With HISS+SOC, we obtain for tetragonal In₄TaHf (No. 123) (+2% biaxial strain parallel to (001)) a V/N of 22.8 Å³/atom.
Calculations on Sc2HfCu (P4/mmm) with LDA yield a formation enthalpy of -0.12 eV/atom.
Calculations on triclinic HfCaSe₃ (No. 2) with DD-r2SCANH yield a calculated direct gap Eg,dir of 1.294 eV.
With GGA-PBEsol, we obtain for triclinic Al₂MgSeS₂Te (No. 1) a G_Hill of 18.68 GPa, a polycrystalline Young's modulus (Hill) of 47.91 GPa, a ν_VRH of 0.283, a longitudinal wave velocity of the polycrystalline aggregate of 4.313 km s⁻¹ and a polycrystalline shear wave velocity of 2.374 km s⁻¹.
Calculations on orthorhombic MoZrGe₄ (No. 65) with GGA-PBEsol yield an electron-phonon resistivity at 300 K of 20.7 μΩ-cm.
Calculations on orthorhombic InCuRhMg (No. 47) with optB86b-vdW yield a DOS near EF (about ±0.2 eV) of 0.467 states/eV per atom and a Fermi-surface average of vF of 5.825 10⁵ m/s.
With MACE-MPA-0+D3(BJ) (machine-learned potential), we obtain for BaPbHf2O6 (Cm) a formation enthalpy of -3.11 eV/atom.
With GGA-PBEsol, we obtain for Sn2GeSi (P-6m2) a DOS near EF (about ±0.2 eV) of 0.034 states/eV per atom, a G_Hill of 34.34 GPa, a polycrystalline Young's modulus (Hill) of 85.78 GPa, a stiffness matrix element C11 of 107.2 GPa, a stiffness matrix element C12 of 36.63 GPa and a stiffness matrix element C13 of 25.52 GPa.
Calculations on cubic AuFe₄Zr (No. 216) (-0.5% biaxial strain parallel to (001)) with r²SCAN yield a magnetization M of 1.53 μB/atom.
Calculations on tetragonal ordered Si₀.₂₅Ge₀.₇₅O₂ (No. 81) with PET-OMAD-S+D3(BJ) (machine-learned potential) yield a V/N of 15.1 Å³/atom.
Calculations on orthorhombic Rh₃V₂ (No. 71) (pressurized to 12 GPa) with HSE yield a V/N of 12.8 Å³/atom.
With GGA-PBEsol, we obtain for Mg6In2N (Fm-3m) a formation enthalpy of -0.29 eV/atom.
Calculations on tetragonal AlInCdSe₄ (No. 82) with GGA-PBEsol yield a calculated VBM–CBM gap of 1.34 eV.
Calculations on rhombohedral GaAl₂As₃ (No. 146) with LMBJ yield an average electron effective mass of 0.16 m0.
With r²SCAN, we obtain for cubic Ti₄BN₃ (No. 221) a ν_VRH of 0.215, a longitudinal wave velocity of the polycrystalline aggregate of 10.01 km s⁻¹, a polycrystalline shear wave velocity of 6.032 km s⁻¹ and a Debye temperature ΘD from the average sound velocity of 924.5 K.
With r²SCAN, we obtain for monoclinic AlSc₂GaN₄ (No. 8) a V/N of 10.2 Å³/atom.
With PET-OMat-S (machine-learned potential), we obtain for trigonal BiTlMgCl₆ (No. 149) (+2.4% biaxial strain parallel to (112̄0)) an energy difference ΔE with respect to the unstrained lattice of 2.377 meV atom⁻¹ and an average of the two in-plane principal stresses (tension taken as positive) of 0.497 GPa.
With HISS, we obtain for triclinic NiO₂F₂ (No. 2) (uniaxially strained by +2.4% along [010], zero transverse strain) a calculated VBM–CBM gap of 2.60 eV.
Calculations on tetragonal Al₃Fe₂Ca (No. 123) (shear strain of +3.38% between the [110] and [001] directions) with r²SCAN yield a magnetization M of 0.77 μB/atom.
With vdW-DF3-opt2, we obtain for tetragonal In₂Mg₆La (No. 123) a DOS near EF (about ±0.2 eV) of 0.431 states/eV per atom.
Calculations on rhombohedral ordered Hg₀.₅Zn₀.₅Se (No. 160) with PET-OMat-S (machine-learned potential) yield a V/N of 27.1 Å³/atom.
Calculations on monoclinic SnHf₂S₄TeSe (No. 8) (shear strain of +1.12% between the [100] and [010] directions) with r2SCAN+D3(BJ) yield a frequency of the lowest Γ-point optical mode (negative values denote imaginary frequencies) of 45.52 cm^-1.
Calculations on FeSnF6 (R-3) with HSE yield a magnetization M of 0.50 μB/atom.
With GGA-PBEsol, we obtain for KZrF5 (Immm) (-0.5% biaxial strain in the (001) plane) an ε(0) of 8.9.
With LDA, we obtain for stannite Cu2CdSiTe4 (I-42m) (-3% uniaxial strain along [100]) a calculated direct gap Eg,dir of 0.238 eV.
With r²SCAN, we obtain for orthorhombic Zr₂CN (No. 51) a DOS near EF (about ±0.2 eV) of 0.368 states/eV per atom.
Calculations on tetragonal RhW₄ (No. 87) with PET-OMAD-S (machine-learned potential) yield a stiffness matrix element C44 of 133.4 GPa, a ν_VRH of 0.353, a longitudinal wave velocity of the polycrystalline aggregate of 4.838 km s⁻¹, a polycrystalline shear wave velocity of 2.304 km s⁻¹ and a Debye temperature ΘD from the average sound velocity of 310.4 K.
With HSE, we obtain for Li2AuI (Fm-3m) a formation enthalpy of -0.58 eV/atom.
With SevenNet-0 (machine-learned potential), we obtain for cubic AlFeMnW (No. 216) (+2% biaxial strain parallel to (001)) (remark: without LO-TO splitting) a highest optical phonon frequency at Γ of 341 cm^-1.
Calculations on CsLi2CeCl6 (R-3) with PBE0 yield a V/N of 32.9 Å³/atom.
Calculations on monoclinic NbTa₂CN₂ (No. 6) with r²SCAN yield a V/N of 11.7 Å³/atom.
Calculations on LiCuGa2Se2S2 (C2) (+2.4% biaxial strain in the (010) plane) with HSE yield a calculated direct gap Eg,dir of 2.443 eV, an energy difference ΔE with respect to the unstrained lattice of 4.833 meV atom⁻¹ and an average of the two in-plane principal stresses (tension taken as positive) of 1.491 GPa.